Calculated properties

PET-OMat-S (machine-learned potential) run on monoclinic V2W2C3 [C2/m, No. 12] (remark: without LO-TO splitting) finished: highest Γ-point phonon frequency = 756 cm-1
rigid-ion Morse (force field) run on Ca4SnSiO8 [Cmmm] (remark: without LO-TO splitting) finished: highest Γ-point phonon frequency = 976 cm-1
DFT (PBEsol) run on hexagonal NbFeAs [P-62m, No. 189] (remark: not the ground state; without LO-TO splitting) finished: highest Γ-point phonon frequency = 302 cm-1
PET-OMat-S (machine-learned potential) run on cubic Ba2UCuO6 [Fm-3m, No. 225] (remark: without LO-TO splitting) finished: highest Γ-point phonon frequency = 686 cm-1
PET-MAD-S 1.6 (machine-learned potential) run on orthorhombic MgRuGa [Amm2, No. 38] (remark: without LO-TO splitting) finished: highest Γ-point phonon frequency = 358 cm-1
PET-OMat-S (machine-learned potential) run on trigonal VRu2NbN4 [P3m1, No. 156] (remark: without LO-TO splitting) finished: highest Γ-point phonon frequency = 630 cm-1
PET-OMat-S+D3(BJ) (machine-learned potential) run on half-Heusler YNiBi (remark: without LO-TO splitting) finished: highest Γ-point phonon frequency = 188 cm-1
rVV10 run on monoclinic IrSnTe4 [P2/m, No. 10] (remark: without LO-TO splitting) finished: highest Γ-point phonon frequency = 160 cm-1
hybrid DFT (HSE06) run on tetragonal AuCu2Mg [I-4m2, No. 119] (remark: without LO-TO splitting) finished: highest Γ-point phonon frequency = 274 cm-1
vdW-DF3-opt1 run on cubic TiPdNiGa [F-43m, No. 216] (remark: without LO-TO splitting) finished: highest Γ-point phonon frequency = 224 cm-1
PET-OMat-S (machine-learned potential) run on NiIn4 [I41/a] (remark: without LO-TO splitting) finished: highest Γ-point phonon frequency = 179 cm-1
SevenNet-0 (machine-learned potential) run on tetragonal CuMg5 [P4/mmm, No. 123] (remark: without LO-TO splitting) finished: highest Γ-point phonon frequency = 222 cm-1
DFT (PBEsol) run on tetragonal YZrGe [P4/nmm, No. 129] (remark: without LO-TO splitting) finished: highest Γ-point phonon frequency = 234 cm-1
DFT (PBEsol) run on tetragonal CaPbSeS [P4mm, No. 99] (remark: without LO-TO splitting) finished: highest Γ-point phonon frequency = 230 cm-1
DFT (PBEsol) run on Li3CrO3H3 [R3] (remark: without LO-TO splitting) finished: highest Γ-point phonon frequency = 1573 cm-1
DFT (PBEsol) run on tetragonal MgLuCu2 [P4/mmm, No. 123] (remark: without LO-TO splitting) finished: highest Γ-point phonon frequency = 248 cm-1